Calculated properties

Compound, Symmetry, System, Theory, Remark, Result
Rh3Pt, P63/mmc, -, PBEsol, -, "near-Fermi-level density of states (DOS, window half-width ≈ 0.4 eV) 1.759 states/eV per atom"
trigonal Al8NbPt6, "P-31m, No. 162", two solute atoms far from each other, r2SCAN, -, "near-Fermi-level density of states (DOS, window half-width ≈ 0.4 eV) 0.299 states/eV per atom; pair interaction energy (negative = attractive) -0.063 eV"
GdNi2, Fd-3m, -, PBEsol+SOC, -, "near-Fermi-level density of states (DOS, window half-width ≈ 0.4 eV) 0.716 states/eV per atom; highest spin magnetic moment among all atomic sites 6.755 μB; largest single-atom μ_orb (magnitude) 0.042 μB"
ζ′-SnAu5, -, "Ni-on-Sn substitution, 1-in-4 replacement", r2SCAN, -, "near-Fermi-level density of states (DOS, window half-width ≈ 0.4 eV) 0.398 states/eV per atom"
tetragonal Ga4ZnBa2Si3, "P-4m2, No. 115", "neutral vacant Si site (5-fold site), calculated in a cell of 30 atoms", PBEsol, -, "near-Fermi-level density of states (DOS, window half-width ≈ 0.4 eV) 0.361 states/eV per atom"
Ir3Si, I4/mcm, "Bi substituting for Si, 25% Bi", rVV10, "doubtful: the average over energy may be far from the value at the Fermi level itself, and can even change the other way", "near-Fermi-level density of states (DOS, window half-width ≈ 0.4 eV) 0.589 states/eV per atom"
monoclinic W3TaS7Se, "Cm, No. 8", "neutral W self-interstitial, calculated in a cell of 24 atoms", HSE06+D3(BJ), "doubtful: the average over energy may be far from the value at the Fermi level itself, and can even change the other way", "near-Fermi-level density of states (DOS, window half-width ≈ 0.4 eV) 0.070 states/eV per atom"
hexagonal Hf3BaN4, "P63/mmc, No. 194", "Bi-on-Hf substitution (site 2 of 2), 1-in-18 replacement", PBEsol, -, "near-Fermi-level density of states (DOS, window half-width ≈ 0.4 eV) 0.251 states/eV per atom"
Pt2Ni12Si7, P-6, -, HSEsol, doubtful: it relaxed to a cell whose proportions differ from the given one's by over 8%, "near-Fermi-level density of states (DOS, window half-width ≈ 0.4 eV) 0.206 states/eV per atom"
Sr2ZrAlO6, Fm-3m, -, HSE06, -, "near-Fermi-level density of states (DOS, window half-width ≈ 0.4 eV) 0.364 states/eV per atom"
cubic AuNi4S8, "F-43m, No. 216", "neutral Ni-on-S antisite defect (4-fold site), calculated in a cell of 26 atoms", r2SCAN, -, "near-Fermi-level density of states (DOS, window half-width ≈ 0.4 eV) 0.488 states/eV per atom"
orthorhombic Ga4InPt3Ca2, "C222, No. 21", "Ge-on-Ga substitution (site 1 of 3), 1-in-12 replacement", HSE12s, -, "near-Fermi-level density of states (DOS, window half-width ≈ 0.4 eV) 0.381 states/eV per atom"
tetragonal GaPt7Ca2Si3, "I-4m2, No. 119", "La-on-Ca substitution, 1-in-4 replacement", r2SCAN+SOC, -, "near-Fermi-level density of states (DOS, window half-width ≈ 0.4 eV) 0.320 states/eV per atom"
La2Pt4AlGe3, P-4m2, "neutral Pt-on-Ge antisite (4-fold site), 30-atom cell", r2SCAN, -, "near-Fermi-level density of states (DOS, window half-width ≈ 0.4 eV) 0.529 states/eV per atom"
Hf4Mn, I4/m, "neutral C interstitial, 25-atom cell", r2SCAN+rVV10, -, "near-Fermi-level density of states (DOS, window half-width ≈ 0.4 eV) 0.822 states/eV per atom"
monoclinic GaCoZr2, "P21/m, No. 11", "Nb-on-Zr substitution (16-fold site), 1-in-16 replacement", r2SCAN, -, "near-Fermi-level density of states (DOS, window half-width ≈ 0.4 eV) 0.779 states/eV per atom"